Simulation summary

bare Cu2O(111), surface Cu atom (bonded to H and 2 O; 0.6 Å below the adsorbate-free surface's top heavy atom) beside reacted SiH4 (split into SiH3 (on Cu and O) and H (on Cu)), coverage 0.81 per nm²
functional: HSE06 ΔSCF on r2SCAN+rVV10 geometries
remark: its lab check passed, but had no case like this; another termination may be more stable; the surface is metastable, as it has a lower form; includes a rearrangement of the slab; other products may be lower; less sure for a transition metal in a compound
core-level Cu 2p3/2 binding-energy shift (relative to the substrate's own line): 0.15 eV

Ru in P6$_3$/mmc, Cu-Cl complex (substitutional Cu and off-center substitutional Cl on two Ru sites), 96-site cell, d$_{pair}$ = 3.68 Å, site-to-site distance 4.27 Å, 3 host neighbors in common, CN(Cl–Ru) = 3
functional: DFT-r2SCAN
change in the relaxation volume on pairing: 0.3 Å³
largest displacement of a host atom: 0.08 Å
Bader charge of Cu: 0.06 e
shortest Cu-Ru distance: 2.65 Å
displacement of Cu off the lattice site: 0.00 Å
Bader charge of Cl: -0.46 e

baddeleyite-type HfO$_2$, Ti-on-Hf substitution neighboring a N interstitial defect (Ti$_{Hf}$–N$_{i}$), charge +3, atom: O with 1 N at 1.44 Å and 3 Hf at 2.32 to 2.34 Å, 1.4 Å from the defect
functional: HSE06 ΔSCF on r2SCAN geometries
remark: such values missed their lab check
core-level O 1s binding-energy shift (relative to the same site in the perfect crystal): 2.75 eV
core-level O 1s binding-energy shift (relative to the mean over O's sites in the perfect crystal): 3.01 eV

non-crystalline In–Ga–Zn oxide with [In]:[Ga]:[Zn] = 3:2:1, O atom (bonded to 1 In, 2 Ga and 1 Zn at 1.99 to 2.09 Å), quenched structure 8, no defects
functional: DFT-r2SCAN
remark: such values missed their lab check; a learned potential made the glass
quadrupole coupling C_Q of ¹⁷O: -2.21 MHz
field-gradient asymmetry η: 0.32

gaseous Mo(C2Me2)(CO)5, name: (2-butyne)pentacarbonylmolybdenum
functional: ωB97M-V//ωB97X-D3(BJ)
change in the cation's energy on relaxing from the neutral's geometry: -0.38 eV

Si-I, Pt at a substitutional site neighboring a Li interstitial defect (Pt$_{Si}$–Li$_{i}$), total magnetization (μB): 1 for q = 0, 2 for q = -1
functional: DFT-HSE06
remark: the spin is unsure; from an extrapolated curve; such barriers missed their lab check, and real ones can be far lower
classical capture barrier from the configuration-coordinate curves (hole capture at charge -1): 1.03 eV

polar orthorhombic (Pca21) ZrO2 with Al on 12.5% of the cation sites and compensating vacancies on 3.12% of the O sites, (001) film at +2% biaxial strain, one quasi-random Zr28Al4O62 cell, single domain, axis 1 the long one and 3 along the polarization as counted from fluorite
functional: r2SCAN+rVV10
remark: not checked against measurements; the polar phase is strongly distorted; a more distorted form of the stress-free polar phase is lower
piezoelectric constant d33,f of a clamped film (along its normal): -9.65 pm/V

a-La$_2$Si$_2$O$_7$, reaction La-O + NH3 → La-NH2 + H-O of one molecule with one La-O bond, at one 2.16 Å bond selected for low transition-state and product energies, attacked La coordinated by 6 O, leaving O by 3 La, La–O–La angles of 127° and 138° to the breaking bond
functional: rev-vdW-DF2 on r2SCAN+rVV10 geometries
remark: the same calculation in r2SCAN+rVV10 missed its lab check on reaction energies; a learned potential made the glass; other bonds change too; the search is unsure in glasses with a metal; the attacked bond doesn't fully break
reaction energy (from the free gas and the empty glass, negative if favourable): -0.20 eV

hydroxylated (101) surface of α-cristobalite SiO$_2$, 4.9 OH nm⁻², all single silanols, reaction O-Co(iPr-amd)* + H2O → O-Co(OH)* + HiPr-amd (co-reactant's ligand exchange; following O-H* + Co(iPr-amd)2 → O-Co(iPr-amd)* + HiPr-amd; the grafted Co is bonded to one O and one OH of the surface; iPr-amd = N,N'-diisopropylacetamidinato), 1.63 nm² simulation cell
functional: r2SCAN+rVV10
remark: the reference surface isn't in its lowest form; the reference surface relaxed to a lower form
H-N distance at the transition state (a bond that the reaction forms): 1.44 Å
Co-O distance at the transition state (a bond that the reaction forms): 2.00 Å
O-H distance at the transition state (a bond that the reaction breaks): 1.11 Å
Co-N distance at the transition state (a bond that the reaction breaks, shorter of two): 1.97 Å
Co-N distance at the transition state (a bond that the reaction breaks, longer of two): 2.68 Å
lower bound on the transition state's imaginary frequency: 128 cm-1

SiCl4 adsorbed on Si-terminated tetragonal WSi2(112) precovered with 14.5 Si per nm², 1.24 nm² cell
functional: rev-vdW-DF2
remark: an adsorbed state may be short-lived; the search may have missed a lower arrangement of the layer
longest Cl-Si bond length within the adsorbate: 2.05 Å

tetragonal (P42/nmc) ZrO2 with Nd on 6.25% of the cation sites and compensating vacancies on 1.56% of the O sites, clamped to the polar phase's (001) plane at 0% biaxial strain, in its own lowest orientation, one quasi-random Zr30Nd2O63 cell
functional: r2SCAN+rVV10
effective coordination number of Nd: 7.8
mean bond length of Nd: 2.394 Å
effective coordination number of Zr: 6.3
mean bond length of Zr: 2.144 Å
effective coordination number of O: 3.2
mean bond length of O: 2.154 Å

polar o-phase (Pca21) Hf$_{0.5}$Zr$_{0.5}$O$_2$ (001) film with 6 layers of metal ions and vacuum on both sides, spontaneous polarization along c, Hf/Zr/Hf/Zr plane sequence, 1 OH⁻/26 Å² added to the + face, 1 H⁺/26 Å² to the − face
functional: LDA on r2SCAN+rVV10 geometries
remark: not checked against measurements; rough, as the bare film leaves this phase
energy change from the bare film (per pair of charges put on the faces, taking up H2O, negative if favorable): -1.429 eV

HfClF$_3$···SiF(CH$_3$)$_3$ product complex formed by gas-phase ligand exchange between HfF$_4$ and SiCl(CH$_3$)$_3$, S = 0
functional: r2SCAN-D4//ωB97X-D3(BJ)
remark: not checked against measurements
enthalpy at 298 K relative to the separated reactants: -79.5 kJ/mol

SiO$_2$ on the (0001) and (000-1) surfaces of 4H-SiC, O atom (bonded to 3 Si at 1.80 to 1.90 Å; 2.6 Å from the defect's centre; 0.4 Å into the 4H-SiC from the interface at the C face (000-1) of 4H-SiC) at a Si vacancy (charge +1; spin moment 1 μB; 1.4 Å into the 4H-SiC from the interface at the C face (000-1) of 4H-SiC) in a stack
functional: HSE06 ΔSCF
remark: atoms' shifts narrowly missed their lab check; one small model of the interface; the mean of any spin-split line; atoms move off their sites
core-level O 1s binding-energy shift (relative to the same atom without the defect): 1.95 eV

the gas-phase reaction Ru(C2H5)Cp(CO)2 + C6H5OH → Ru(OC6H5)Cp(CO)2 + C2H6, second reactant: a molecular model of a phenolic hydroxyl; surface modeled: an oxidised carbon mask, or a resist
functional: PBE0-D3(BJ)//ωB97X-D3(BJ)
remark: not checked against measurements
reaction enthalpy at 298 K: -5.7 kJ/mol

interstitial O near the interface of amorphous SiO2 on monolayer MoS2, 7.8 Å into the amorphous SiO2 from interface 2, bonded to 1 O + 1 Si at charge 0, bonded to 2 Si at charge -2
functional: HISS
remark: one site in one model; a metastable level in HSE06; the same calculation in HSE06 missed its lab check
transition level above valence band of monolayer MoS2 (0/-1): 1.53 eV
transition level above valence band of monolayer MoS2 (-1/-2): 0.80 eV

TaB$_2$ in P6/mmm, Mo hopping between interstitial positions
functional: HSE06 on r2SCAN geometries
remark: not checked against measurements; a hybrid on so coarse a k-mesh is unreliable in a metal
migration barrier (within the (001) plane): 2.83 eV

amorphous Si$_2$N$_2$O with 1.7 × 10¹⁴ NH$_2$/cm², 3.4 × 10¹⁴ OH/cm² and 3.4 × 10¹⁴ NH/cm², etch step (*N)(*O)2SiF + HCl(g) → (*O)2SiClF···*NH (HCl adding across the Si-N back bond), at the Si that starts bonded to F at 1.59, O at 1.62, O at 1.62 and N at 1.70 Å, 1.18 nm² cell
functional: r2SCAN+rVV10
remark: one patch of a glass that a learned potential made; one site of one small amorphous model; the surface is metastable, as it has a lower form
theoretical gap of the thin slab with its surface states (before the step): 4.48 eV

clean MgO(100), ordered monolayer of the sulfonic acid C18H38O3S (R-SO3H → RSO3* + H*, R = octadecyl, H* on a surface anion), Γ = 3.79 molecules nm⁻², 1/cell
functional: BEEF-vdW on rev-vdW-DF2 geometries
remark: not checked against measurements
reaction energy per molecule (from the uncoated surface and the gas, negative if favourable): -2.54 eV

MoP in P-6m2, freestanding 1.13 nm thick membrane with (11-20) surface orientation, made, slab of 7 atomic layers, ordered F adlayer (5.6 atoms/nm²) on the top surface, 300 K, transport along [0001]
functional: RPBE on rescaled r2SCAN geometries
remark: not checked against measurements; functionals differ widely on its moments
ballistic conductance per width: 8.08 G₀/nm
ballistic conductance per cross-sectional area: 0.549 ×10¹⁵ S/m²
ratio to the bulk's ballistic conductance per area: 0.746
ratio to the bulk's conductivity (at the same constant relaxation time): 0.395

Ge–Si oxidation by H$_2$O$_2$(aq) in SiGe modeled as the Ge(OH)F$_2$-SiH$_3$ cluster, stepwise oxidative pathway, 1 M etchant, 3 added explicit waters
functional: LC-ωPBE-D3(BJ)/SMD//B3LYP-D4
remark: this method missed its lab check
Gibbs energy of the reactant complex relative to the separated reactants (25 °C): 22.3 kJ/mol
Gibbs energy of the first intermediate relative to the separated reactants (with the bond broken and nothing in its place, 25 °C): 2.1 kJ/mol
Gibbs energy of the second intermediate relative to the separated reactants (with the bond broken and nothing in its place, 25 °C): -11.0 kJ/mol
Gibbs energy of the third transition state relative to the separated reactants (Si-O forms, Si-O breaks and 2 H transfers, 25 °C): 50.8 kJ/mol
Gibbs energy of the third intermediate relative to the separated reactants (with the bond broken and nothing in its place, 25 °C): -7.4 kJ/mol
Gibbs energy of the fourth transition state relative to the separated reactants (2 H transfers, 25 °C): -5.0 kJ/mol

the reaction NbCl5* → NbCl4* + Cl* on Si-terminated NbSi2(10-12) precovered with 3.3 N(CH3)2 per nm², 1.53 nm² cell
functional: harmonic transition-state theory on r2SCAN+rVV10//rev-vdW-DF2
remark: the same calculation in rev-vdW-DF2 missed its lab check on clean surfaces' barriers; the layer rearranges into a higher form than its reference, and a lower one may exist; the saddle has no imaginary mode on a rigid slab; the surface itself rearranges; the search may have missed a lower arrangement of the layer; may be too fast, as any rise to the separated fragments isn't counted
log10 of the forward rate constant in s⁻¹ (200 °C): 10.8
log10 of the forward rate constant in s⁻¹ (300 °C): 11.1
log10 of the forward rate constant in s⁻¹ (400 °C): 11.3

the gas-phase abstraction MoCl4 + GeH3 → MoCl3 + GeH3Cl
functional: r2SCAN-D4//ωB97X-D3(BJ)
remark: the same calculation in ωB97M-V missed its lab check on activation energies
activation enthalpy at 298 K (from separated reactants, quartet path): -14.1 kJ/mol

bare α-Al2O3(0001), Nb atom (bonded to 5 Cl, and to 3 O of the surface) of intact adsorbed NbCl5, coverage 0.73 per nm²
functional: PBEsol ΔSCF on r2SCAN+rVV10 geometries
remark: its lab check passed, but had no case like this; its calibration, in a metal, may not carry over; at best metastable, as a reacted form is lower; less sure, as electrons probably drifted into a level that the hole pulls down; less sure for a transition metal in a compound
core-level Nb 3d5/2 binding energy (from the vacuum level of the adsorbate-free surface, calibrated to one measured line): 212.46 eV